Calculated properties

At the DFT-PBEsol level, the (11-20) face of ThCd2 (P6/mmm) (slab thickness = 10.0 Å) shows a specific surface energy of 1.09 J/m². According to PET-MAD-S 1.6 (machine-learned potential), the (110) face of Ba4SrAu5 (P4/mmm) (slab thickness = 11.0 Å) has a specific surface energy of 0.53 J/m². According to HSE12s, the (010) face of Ag2SiTe3 (Cmc21) (slab thickness = 7.6 Å) (remark: doubtful: it includes the strain energy of another functional's geometry) has a specific surface energy of 0.17 J/m². According to rev-vdW-DF2, the (10-10) face of ZrNiAl-type LaPdSn (slab thickness = 13.1 Å) (remark: doubtful: it includes the strain energy of another functional's geometry) has a specific surface energy of 1.20 J/m². According to HISS, the (110) face of Al2CS (I-42d) (slab thickness = 10.6 Å) (remark: doubtful: it includes the strain energy of another functional's geometry) has a specific surface energy of 1.69 J/m². At the PET-OMat-S (machine-learned potential) level, the (100) face of PtPd2Ag6 (C2/m) (slab thickness = 12.7 Å) shows a specific surface energy of 1.10 J/m². At the DFT-HSE06 level, the (010) face of K2PbSn2Se4 (C2/m) (slab thickness = 4.2 Å) shows a specific surface energy of 0.19 J/m². According to r²SCAN+SOC, the (010) face of PdAg4Sn (C2/m) (slab thickness = 4.3 Å) (remark: doubtful: it includes the strain energy of another functional's geometry) has a specific surface energy of 0.90 J/m². At the DFT-HSE06 level, the (110) surface of Ir3Co4Pt (P4mm) (9.3 Å film) (remark: doubtful: it includes the strain energy of another functional's geometry) shows a specific surface energy of 2.32 J/m². At the r²SCAN+rVV10 level, the (110) surface of Ti3FeN (Cmcm) (11.4 Å film) shows a specific surface energy of 2.75 J/m². At the MACE-MPA-0 (machine-learned potential) level, the (10-10) face of Sc3RuGa2Al3 (P-62m) (slab thickness = 17.2 Å) shows a specific surface energy of 1.35 J/m². According to DFT-r2SCAN, the (100) face of Hf2IrSi2 (Immm) (slab thickness = 5.6 Å) has a specific surface energy of 2.57 J/m².